Simulation summary

r2SCAN predicts that the (11-20) surface of Au3In3Sb in R-3 (8.3 Å film) has a surface energy σ of 0.31 J/m2.
LDA predicts that a (110) slab of tetragonal Cu5ScY4 in P4/mmm (4.8 Å thick film) (remark: doubtful: it includes the strain energy of another functional's geometry) has a surface energy σ of 1.28 J/m2.
r2SCAN gives a (11-20) slab of rhombohedral ZnRhSr2 in R3m (4.3 Å thick film) a surface energy σ of 0.61 J/m2.
r²SCAN+SOC gives a (110) slab of tetragonal CuHfSc2 in P4/mmm (6.7 Å thick film) (remark: doubtful: it includes the strain energy of another functional's geometry) a surface energy σ of 1.45 J/m2.
mBEEF predicts that the (110) surface of Ti2MoAu in P4/mmm (9.1 Å film) (remark: doubtful: it includes the strain energy of another functional's geometry) has a surface energy σ of 1.94 J/m2.
r2SCAN predicts that a (010) slab of monoclinic Bi2La4AsN2 in C2/m (6.2 Å thick film) has a surface energy σ of 0.77 J/m2.
vdW-DF-cx predicts that the (11-20) surface of Al3BN2P2 in P3m1 (8.2 Å film) (remark: doubtful: it includes the strain energy of another functional's geometry) has a surface energy σ of 0.91 J/m2.
PBEsol predicts that a (100) slab of tetragonal W5Nb4 in I4/mmm (4.8 Å thick film) has a surface energy σ of 3.89 J/m2.
PBEsol predicts that a (100) slab of tetragonal KHI2 in I4/mcm (7.9 Å thick film) has a surface energy σ of 0.08 J/m2.
HSEsol gives a (100) slab of tetragonal AuPd8 in I4/mmm (12.4 Å thick film) (remark: doubtful: it includes the strain energy of another functional's geometry) a surface energy σ of 1.81 J/m2.
r²SCAN+SOC predicts that a (110) slab of tetragonal YMg2Sr in P4/mmm (5.6 Å thick film) has a surface energy σ of 0.71 J/m2.
r2SCAN predicts that the (010) surface of MgBe2S3 in Cc (16.4 Å film) has a surface energy σ of 0.65 J/m2.